DFT results

We ran PBEsol+DMFT on NbCrN in No. 129 and found that its largest local d moment surviving at long times in the paramagnet is 0.127 Bohr magnetons, its maximum short-time (τ = 0) d-shell moment is 1.915 Bohr magnetons and its mass enhancement factor is 1.222. When NbIrTiAl in No. 216 (in the unit cell of NbIrCuAl) is calculated with LDA, the D(E) averaged from about 0.2 eV below to about 0.2 eV above E_F is 1.390 states/eV per atom, the average Fermi velocity is 2.633 10⁵ m/s, the spin polarisation of the electronic states near the Fermi level is 6.55 % and the maximum local spin moment is 0.507 Bohr magnetons. We ran PBEsol+DMFT on BaNi2Si2O7 in No. 139 (remark: not the ground state) and found that its largest local d moment surviving at long times in the paramagnet is 1.868 Bohr magnetons and its maximum short-time (τ = 0) d-shell moment is 1.902 Bohr magnetons. When Ru2NiAl3 in No. 65 is calculated with HSE, the heat of formation is -0.92 eV atom⁻¹. When Cu2InGaS4 in No. 82 (uniaxial [110] strain of -0.75%) is calculated with PET-OMAD-S (machine-learned potential), the volume is 19.4 Å^3/atom. When Mg2CdZnSe3S in No. 38 is calculated with DD-r²SCANH, the computed bandgap energy is 3.52 eV. We ran PET-OMat-S (machine-learned potential) on Y4Al3N7 in No. 160 and found that its volume is 12.0 Å^3/atom. When Ti2InC in P63/mmc (-2.25% uniaxial strain along [0001]) is calculated with GGA-PBEsol (remark: without LO-TO splitting), the top zone-centre optical mode is 652 cm-1.